| compound | symmetry | system | functional | remark | result | measured |
|---|---|---|---|---|---|---|
| GeSi2O6 | C222, #21 | under biaxial strain of +1% in the (100) plane | optB88-vdW | - | average electron effective mass 0.54 m_0 | - |
| tantalum tungsten boride Ta6WB7 | C2/m, #12 | - | LDA | - | electronic density of states near the Fermi level (within about 0.4 eV) 0.219 states/eV per atom | - |
| TiSi2O6 | C2, #5 | pressurized to 2.5 GPa | GGA-PBE | - | cell volume per atom 14 A^3/atom | - |
| L12 Ni3Fe | Pm-3m, #221 | - | r²SCAN | - | magnetic moment per atom 1.3 μ_B/atom | saturation moment per atom = 1.2 μB (Cu3Au type, ordered, approximate) |
| LaLuSi2O7 | C2, #5 | applied [100]–[010] shear of +6.75% | PET-OMAD-S+D3(BJ) (machine-learned potential) | - | strain energy per atom 7.498 meV per atom; shear stress 2.711 GPa | - |
| D023 hafnium trialuminide | - | -1% axial strain in the [001] direction | GGA-PBEsol | - | cell volume per atom 17 A^3/atom | - |
| magnesium bromide (MgBr2) | R-3m, #166 | - | PBE+D3(BJ) | - | K0 20 GPa | - |
| calcium manganese iridium phosphide CaMnIrP2 | I-4m2, #119 | - | GGA-PBE | doubtful: it includes the strain energy of another functional's geometry | heat of formation -0.8 eV per atom | - |
| V-Co-Ag compound VCoAg | Imm2, #44 | under biaxial strain of -1.5% in the (001) plane | GGA-PBEsol | doubtful | theoretical band gap 0.0 eV | - |
| W3Ta3PtAg | Pmmm | -1.5% biaxial strain in the (001) plane | r²SCAN | - | electronic density of states near the Fermi level (within about 0.2 eV) 0.754 states/eV per atom; strain energy per atom 8.737 meV per atom; average in-plane stress (σxx + σyy)/2 (tensile > 0) -5.821 GPa | - |
| InGaS2 | - | sheet | RPBE | doubtful | electron affinity χ 4.6 eV | - |
| zirconium tantalum nitride Zr2Ta3N5 | R-3m, #166 | - | HSE | - | theoretical band gap 0.0 eV | - |
| CaCuOS | Pmmm, #47 | - | SCAN | doubtful | electronic density of states near the Fermi level (within about 0.2 eV) 0.196 states/eV per atom | - |
| cubic perovskite CaVO3 | - | pressurized to 6 GPa | r²SCAN | doubtful | magnetic moment per atom 0.2 μ_B/atom | - |
| Al5PAs4 | R3m, #160 | - | GFN1-xTB (tight binding) | - | Voigt–Reuss–Hill shear modulus 29.46 GPa; modulus of elasticity (Hill average) 77.17 GPa; single-crystal elastic constant C11 114.7 GPa; single-crystal elastic constant C12 48.29 GPa; single-crystal elastic constant C13 40.16 GPa; single-crystal elastic constant C33 122.3 GPa | - |
| WMoSTe3 | Pmc2_1, #26 | under biaxial strain of +2% in the (001) plane | HSE06@PBE | doubtful: the step to a band edge, which was taken from another method's bands, may not hold here | theoretical band gap 0.9 eV | - |